Computed values

At the LAK level, monoclinic cobalt thiophosphate (CoPS₃) (C2/m) shows a calculated E_gap of 0.00 eV. At the SOGGA11 level, FrRb2VTe4 (I-42m) (on the lattice of FrRb2TaTe4) shows a hole effective mass (harmonic mean over directions) of 1.997 m₀. According to DFT (LDA), tetragonal VNi intermetallic (P4/mmm) (-0.5% uniaxial strain along [001]) has a calculated E_gap of 0.00 eV. At the DFT-r2SCAN level, SrAuAl2Ge (I4mm) (at 1.5 GPa) shows a calculated E_gap of 0.00 eV.